We ran r2SCAN meta-GGA on tetragonal Pd2NdSi2 (space group #139) (+1.6% biaxial strain in the (001) plane) and found that its calculated bandgap is 0.00 eV.

When B2 FeCo (space group #221) (-3.6% biaxial strain in the (001) plane) is calculated with r2SCAN meta-GGA, the calculated bandgap is 0.00 eV. When unstrained FeCo (phase not stated) is measured, the band gap is 0 eV (metallic, no gap).

When Li2MnNbO4 (space group Imma) (+0.75% biaxial strain in the (010) plane) is calculated with DFT (PBE), the calculated bandgap is 0.00 eV.

We ran DFT (PBEsol) on CsCl-type CsAu (space group Pm-3m) and found that its calculated bandgap is 0.77 eV. Experiment gives CsAu (Pm-3m) an optical gap of 2.5 eV (strong excitonic absorption threshold, weaker absorption at lower energies, optical absorption).

When cubic AlLaO3 (space group #221) (-1.5% uniaxial strain along [110]) is calculated with DFT (PBEsol), the calculated bandgap is 3.28 eV. In the lab, unstrained AlLaO3 (perovskite) shows a band gap of 5.6 eV (d-state bandgap).

When monoclinic Cr3MoO8 (space group #10) is calculated with PBE+U, the calculated bandgap is 0.00 eV.

We ran DFT (PBEsol) on trigonal GaInScN3 (space group #156) and found that its calculated bandgap is 0.87 eV.

We ran HSE06@PBE on monoclinic In3P2As (space group #9) and found that its calculated bandgap is 0.96 eV.

We ran mBJ on tetragonal Ti2SnPb3O9 (space group #123) and found that its calculated bandgap is 2.43 eV.

When trigonal YLaO3 (space group #156) (-1.5% uniaxial strain along [1-100]) is calculated with PBE0 (remark: doubtful: the k-points may have missed a band edge, or a crossing of bands), the calculated bandgap is 6.32 eV.

When orthorhombic Ta4HfC5 (space group #71) (+1% uniaxial strain along [001]) is calculated with DFT (PBE), the calculated bandgap is 0.00 eV.

We ran DFT (PBE) on hexagonal GaHg2 (space group #189) (on the lattice of Ag2Ga) and found that its calculated bandgap is 0.00 eV.